DFT results

compound; symmetry; system; method; remark; result; experiment
Co2RhNi3Mg6; Immm; -; DFT-r2SCAN; -; formation enthalpy 0.00 eV per atom; -
zinc(II) oxide; F-43m; uniaxial strain ε = -0.8% along [110]; r2SCAN+rVV10; -; computed E_g^dir 1.062 eV; unstrained ZnO (zinc blende, F-43m): band gap = 3.27 eV
NaLi5O6; Cm; -; r2SCAN+D3(BJ); doubtful: it includes the strain energy of another functional's geometry; formation energy referenced to the C2/m phases of LiO and NaO 16.00 meV/atom; -
RhPt2Zn; I-4m2; -; DFT-HSE06; -; atomic volume 14.4 Å³ per atom; -
gold; -; -; r2SCAN+SOC; -; "D(E) averaged from about 0.2 eV below to about 0.2 eV above E_F 0.281 states/eV per atom; avg. Fermi velocity v_F 13.57 10⁵ m/s; Drude ħω_p (rms average over x, y and z) 8.915 eV; direction-averaged ρλ 8.492 10⁻¹⁶ Ω m²"; plasma energy = 8.9 eV (Drude fit with constant interband permittivity)
CoPd2Ni; P4/mmm; -; DFT-HSE06; "doubtful: it relaxed to a cell whose proportions differ from the given one's by over 8%; without LO-TO splitting"; maximum zone-center phonon frequency (no LO-TO splitting) 234 1/cm; -
Ti3Mo2; R-3m; biaxial ε_∥ = -1%, (0001) plane; MACE-MPA-0 (machine-learned potential); without LO-TO splitting; maximum zone-center phonon frequency (no LO-TO splitting) 229 1/cm; -
stannite-type Cu2HgGeS4; -; biaxial ε_∥ = -0.5%, (110) plane; PET-OMAD-S (machine-learned potential); without LO-TO splitting; maximum zone-center phonon frequency (no LO-TO splitting) 366 1/cm; -
LiAgSc2Te4; I-4; -; DFT-PBEsol; -; ε(0) 9.7; -
cyclohexaselenium (selenium); -; under 8 GPa; HSE06+D3; -; computed E_gap 1.52 eV; Se (rhombohedral (Se6 rings), R-3) at ambient pressure: band gap = 1.9 eV
CdHgZn2S4; R3m; -; r2SCAN+D3(BJ)-ATM; -; formation enthalpy -0.76 eV per atom; -
B2AsP; Cm; -; vdW-DF3-opt1; -; "maximum zone-centre phonon frequency ω_max of the modelled cell 761.8 1/cm; formation energy referenced to the P63mc phases of BAs and BP 16.42 meV/atom"; -
Fr2WOCl5; I4mm; at 4 GPa; DFT-r2SCAN; -; volume change -17.30 %; -
Pb2SiO4; I4/mmm; -; vdW-DF3-opt2; -; harmonic mean of the directional hole effective masses 0.841 mₑ; -
MoRuRhPt; Pmmm; -; SOGGA; -; formation enthalpy -0.19 eV per atom; -
AgCu2Al; I4/mmm; -; DFT-r2SCAN; -; "product of resistivity and electron mean free path in the ab plane 7.571 10⁻¹⁶ Ω m²; ρλ figure of merit for c-axis transport 7.279 10⁻¹⁶ Ω m²"; -